Computed values

* interstitial H at the coincidence interface of RuAl(110) with Ta-terminated WC-type TaN(0001), 1 solute per 1.51 nm², 6:10 surface unit cell match, twist angle 24.7°, TaN strain 1.6% and -0.5%: DFT-PBEsol (remark: not checked against measurements; an idealized interface, with no sites tried inside the TaN) segregation energy at the most stable site, relative to an interstitial site in bulk RuAl (negative = favourable) -0.46 eV
* α-cristobalite SiO2(101) with 4.9 single silanols per nm², C atom (in C4H10AlO4; bonded to 3 H and C; one of 2 alike) of the adsorbed product of the step O-AlMe(OiPr)* + O3 → O-AlMe(OCMe2-OOOH)* (earlier: AlMe2(OiPr) monomer binds at O-H and loses Me as CH4), coverage 0.61 per nm²: HSE06 ΔSCF on r2SCAN+rVV10 geometries (remark: its lab check passed, but had no case like this; the product may have lower forms) BE(C 1s) relative to E_vac of the surface prior to adsorption (single-line experimental calibration) 290.36 eV
* CH2/θ-CuAl2(001) (Al termination, CH3 precoverage 8.2 nm⁻²), simulation cell of 1.46 nm² in the surface plane: optB88-vdW//rev-vdW-DF2 (remark: the same calculation in rev-vdW-DF2 missed its lab check on clean surfaces; the surface itself rearranges; the layer rearranges into a higher form than its reference, and a lower one may exist) formation energy relative to CH4(g) and H2(g) 1.36 eV, change in adsorption energy relative to the clean surface (positive = weaker binding) 1.17 eV
* Ti-doped polar orthorhombic Hf0.5Zr0.5O2 (Pca2₁) with Ti on 6.25% of cation sites, zero stress, one Hf15Zr15Ti2O64 special quasirandom structure (SQS): r2SCAN+rVV10 mean static k value at fixed strain 25.2, static dielectric constant along the long a axis at fixed strain 21.7, clamped static relative permittivity along b 27.4, static dielectric tensor component ε33 at fixed strain, with 3 along the polar axis c 26.5
* the gas-phase reaction Si(OMe)3(OEt) → Si(OH)(OMe)3 + C2H4: ωB97M(2)//PBE0-D3(BJ) (remark: not checked against measurements) molar enthalpy of reaction, Δ_rH_m, at 298 K 57.5 kJ/mol
* amorphous InGaZnO4, O atom (bonded to 1 In, 1 Ga and 2 Zn at 1.85 to 2.23 Å), defect-free, quenched sample 4: r2SCAN with semicore states (remark: such values missed their lab check; a learned potential made the glass) oxygen-17 quadrupolar coupling C_Q 2.26 MHz
* amorphous In-Zn oxide (In:Zn = 1:3), 18 In atoms, defect-free, quenched sample 4: DFT (r2SCAN) (remark: not checked against measurements; a learned potential made the glass) standard deviation of per-atom In 1s binding-energy shifts in the initial-state approximation 0.18 eV, lowest In 1s binding energy relative to the mean over In atoms (initial state) -0.28 eV, ΔBE_max(In 1s) (initial-state approximation, referenced to the site average) 0.33 eV
* polar Pca2₁ phase of Hf0.5Zr0.5O2 with 6.25 cat.% Al and compensating vacancies on 1.56% of O sites, (001) growth plane, +2% biaxial strain, disorder represented by a single quasi-random Hf15Zr15Al2O63 supercell: r2SCAN+rVV10 effective coordination number (ECN) of Al 4.8, mean bond length around Al 1.894 Å, effective coordination number (ECN) of Hf 6.4, mean bond length around Hf 2.130 Å, effective coordination number (ECN) of Zr 6.3, mean bond length around Zr 2.142 Å
* substitutional I at the Si site 2.5 Å below the Ni/Si-terminated NiSi(111) surface, b < a < c setting: RPBE on rescaled rev-vdW-DF2 geometries (remark: the same calculation in rev-vdW-DF2 missed its lab check on pure metals) substitutional formation energy E_f (μ_I from gaseous HI minus 1/2 H2, μ_Si from bulk solid Si) 3.70 eV, segregation energy relative to the equivalent site 4.9 Å below the surface (negative if this site is favored) -0.19 eV
* dissociative (e,2e) reaction of gas-phase SOF leading to neutral SO and the F⁺ ion: r2SCAN-D4//ωB97X-D3(BJ) (remark: not checked against measurements) reaction threshold energy from thermochemistry at 0 K 21.20 eV
* isolated Al adatom on tetragonal D0_22 Al3Ti(001) with Al termination, most stable termination, unreconstructed: DFT (r2SCAN) (remark: not checked against measurements; uses lower magnetic states in which it wasn't relaxed) E_f,eff (300 °C, stoichiometric bulk reference) 0.47 eV
* Si(100) (2×1) reconstructed surface with every dimer atom capped by one H, reaction Si-H* + PCl3 → Si-Cl* + PHCl2, 1.18 nm² supercell, gas pressure 10 Pa: transition-state theory on r2SCAN+rVV10 (remark: this method missed its lab check on sticking probabilities) activation energy of the reaction from the adsorbed state, from the local Arrhenius slope at 250 °C 1.22 eV, log10 of the prefactor of the reaction from the adsorbed state in s⁻¹ at 250 °C 12.4, log10 of the first-order rate constant for reaction of the adsorbed species, in s⁻¹, at 250 °C 0.6, log10 of the rate constant of the reverse reaction in s⁻¹ at 250 °C -4.7, log10 of the reaction probability at 250 °C -13.2
* amorphous Al2O3 with 7.2 OH per 100 Å² of surface, MoO2Cl2 adsorbed on a full inhibitor layer of hexafluoroacetylacetone (enol) (bound by Hhfac + OH* → C5HO2F6* + H2O; 2.7 per nm²), less one molecule per cell,, lateral cell area: 1.11 nm²: transition-state theory on r2SCAN+rVV10 (remark: not checked against measurements; one patch of a glass that a learned potential made; the slab has a lower form; with estimated vibrations) log10 of the first-order rate constant for molecular desorption in s⁻¹ at 250 °C 11.9
* product complex of the gas-phase protolysis Pt(MeCp)(CH3)3 + HCOOH → Pt(HCOO)(CH3)3 + MeCpH, singlet; MeCpH: 1-methylcyclopentadiene: PBE0-D3(BJ)//ωB97X-D3(BJ) (remark: not checked against measurements) H_rel (298 K, separated reactants as zero) -20.1 kJ/mol
* As dangling bond (backed by one Al, one Ga and one In) with added OH near the interface of Al2O3 on As-terminated In0.5Ga0.5As(001), 0.8 Å from interface 2 on the In0.5Ga0.5As side, bottom As-terminated In0.5Ga0.5As(001) surface in contact with Al2O3: HISS (remark: one site in one model; a lower structure may be missing; the passivant doesn't stay bonded at the defect; the defect moves or rebonds away from this site; the same calculation in HSE06 missed its lab check) (-1/-2) charge transition level above the VBM of In0.5Ga0.5As 0.59 eV
* β-Si3N4 (P63/m), Si on N's site next to interstitial H, in its lowest form at each charge: DFT (r2SCAN) (remark: the pair may not be bound; not checked against measurements) lowest diagonal component of the elastic dipole tensor in its principal axes, for charge state -2 and a Fermi level at the valence band edge (positive if it swells the crystal) 0.5 eV, middle eigenvalue of the elastic dipole tensor, charge state -2, EF at the valence band maximum (positive for lattice expansion) 29.3 eV, maximum eigenvalue of the elastic dipole tensor Pij for q = -2 and EF = E_VBM (positive = expansive) 31.5 eV